[r2SCAN] Sc₄Pd₃Ag (space group P4/mmm, no. 123): average Bader charge of Sc = 1.59 e, average Bader charge of Pd = -1.65 e, average Bader charge of Ag = -1.39 e
[r2SCAN] Rb3Y2ScO6 (space group C2/m): theoretical direct band gap = 4.10 eV
[r2SCAN] TlBa₂Nb₃O₁₀ (space group P4/mmm, no. 123): E_hull = 17 meV/atom, cohesive energy (E_coh) = 6.27 eV/atom, calculated density = 6.23 g/cm3, heat of formation with spin-orbit effects included = -2.887 eV/atom
[r²SCAN shifted to the HSE06 gap] NaV₂O₆H (space group C2/c, no. 15): refractive index in the long-wavelength limit = 1.91, ε_∞ = 3.64, index of refraction at 589 nm = 1.97, double refraction at long wavelengths = 0.101, optical anisotropy Δn (589 nm) = 0.101, Abbe number = 20
[r²SCAN+rVV10] SnSb₇ (space group Pm, no. 6): modulus of elasticity in shear = 22.5 GPa, E-modulus = 56.4 GPa, Poisson ratio = 0.25, calculated density = 6.62 g/cm3, bulk modulus of elasticity = 34.6 GPa, universal elastic anisotropy index = 1.2
[r2SCAN] AcCuAsH (space group P3m1, no. 156): average Bader volume per Ac atom = 23.8 Å³, average Bader volume per Cu atom = 14.4 Å³, average Bader volume per As atom = 27.0 Å³, average Bader volume per H atom = 6.9 Å³
[r²SCAN+rVV10] C₁₆H₆O₈Pb₂ (space group C2/m, no. 12): in-plane electron effective mass = 0.65 m_e, m_e* (DOS) = 2.2 m_e, effective conduction band density of states (300 K) = 8e+19 cm^-3, splitting between the lowest and second-lowest conduction bands = 0.28 eV, hole effective mass m_h* = 1.4 m_e, in-plane hole mass = 0.96 m_e
[r²SCAN+rVV10] KAgSbBr₅ (space group C2/c, no. 15): average Bader volume per K atom = 23.2 Å³, average Bader volume per Ag atom = 24.8 Å³, average Bader volume per Sb atom = 20.8 Å³, average Bader volume per Br atom = 39.2 Å³